First-principles data

We ran MACE-MPA-0 (machine-learned potential) on CaFeRhP2 (No. 119) and found that its bulk elastic modulus is 71 GPa.

Experiment gives NbS2 (phase not stated) a bulk modulus of 57 GPa. We ran optPBE-vdW on niobium disulfide (No. 205) and found that its bulk elastic modulus is 116 GPa.

When Sc4ZnC2Pb (No. 187) is calculated with HSE06, the bulk elastic modulus is 86 GPa.

We ran PBEsol on AgNi3Cu2 (No. 164) (lattice fixed to that of CoNi3Cu2) and found that its bulk elastic modulus is 283 GPa.

When Ag2Al5 (No. 12) is calculated with PBEsol, the bulk elastic modulus is 95 GPa.

We ran PBEsol on FePb4 (No. 124) and found that its bulk elastic modulus is 38 GPa.

Experiment gives HfN (Fm-3m) a bulk modulus of 306 GPa (rock salt, from single-crystal elastic constants). We ran PBEsol on rock-salt HfN (Fm-3m) and found that its bulk elastic modulus is 294 GPa.

We ran PET-OMAD-S (machine-learned potential) on In2AsP (No. 44) and found that its bulk elastic modulus is 69 GPa.

When AgAuNiSn (No. 156) is calculated with PBEsol, the bulk elastic modulus is 115 GPa.

We ran PBEsol on C15 ScIr2 (No. 227) and found that its bulk elastic modulus is 239 GPa.

When Hf2Zr2O (No. 123) is calculated with r2SCAN, the bulk elastic modulus is 140 GPa.

We ran PET-OMat-S (machine-learned potential) on LiCoC2O6 (No. 148) and found that its bulk elastic modulus is 77 GPa.